First-principles data

(0001)-oriented wurtzite Al₀.₆₇Sc₀.₃₃N between short-circuited titanium-terminated TiN(111) electrodes, 8 cation planes thick, ordered alloy with zigzag chains of the rarer cation, rock-salt TiN strained to fit the film, abrupt single-domain model, polarized from bottom to top, with one added N atom in the layer of cation plane 7 from the bottom, one per 55 Å², neutral cell
functional: LDA on r²SCAN+rVV10 geometries
remark: not checked against measurements; the electrode is strained by up to 5.6%; the defect may be spread over several sites
E_f of the added N vs. N₂ at 0 K (uncorrected): 1.45 eV